Simulation summary

## Mo(110)-(2×1) with 0.5 ML of O in threefold hollow sites, O atom (in C8H8O2Ru; bonded to C, and to 2 Mo of the surface) of reacted tricarbonyl(1,3-cyclohexadiene)ruthenium (split into C8H8O2Ru (on Mo and O) and CO (on Mo)), surface concentration Γ = 0.89 nm⁻²
RPBE ΔSCF on r2SCAN+rVV10 geometries results
remark: not checked against measurements; other products may be lower
core-level O 1s binding-energy shift (relative to O bonded to C in gaseous Ru(chd)(CO)3, after adding the adsorbate-free surface's work function): -2.42 eV

## α-alumina, missing O atom complexed with C replacing O, charge +2, atom: Al with 4 O at 1.80 to 2.09 Å and 1 C at 1.96 Å, 2.0 Å from the defect
r2SCAN results
net Bader charge on Al in the ground state: 2.44 e
change in Al Bader charge relative to the perfect crystal: -0.07 e

## the reaction Rh(C2H4)2Cp(g) + 49/2 H2O2(g) → Rh(s) + 9 CO2(g) + 31 H2O(g)
optB88-vdW//rev-vdW-DF2 results
remark: this method missed its lab check, putting depositions too far uphill
ZPE-uncorrected reaction energy (electronic energies only): -76.70 eV
reaction free energy at 200 °C with each gas at 1 bar: -86.40 eV
reaction free energy at 300 °C with each gas at 1 bar: -88.33 eV
reaction free energy at 400 °C with each gas at 1 bar: -90.20 eV

## methyl-functionalized amorphous SiO2 (model of SiOCH) with 2.8 Si-CH3/nm² and 1.4 OH/nm², reaction O-H* + Ru(chd)(CO)3 → O-Ru(CO)3(chd·H)* (Ru(chd)(CO)3 = tricarbonyl(1,3-cyclohexadiene)ruthenium) at a full inhibitor layer of butylphosphonic acid (bound by BuPO3H2 + OH* → PC4H10O3* + H2O; 0.7 per nm²), 1.45 nm² slab cell, gas phase at 10 Pa
transition-state theory on optB88-vdW//r2SCAN+rVV10 results
remark: not checked against measurements; a higher saddle may lie on the way; an unconfirmed saddle; one patch of a glass that a learned potential made; the product can fall back, so it assumes a further step that takes 1 s; the slab may have a lower form; with estimated vibrations
log10 of the site-normalized net reaction rate in s⁻¹ at 150 °C, with competing channels neglected: -34.6
log10 of the site-normalized net reaction rate in s⁻¹ at 250 °C, with competing channels neglected: -31.0
log10 of the site-normalized net reaction rate in s⁻¹ at 350 °C, with competing channels neglected: -28.6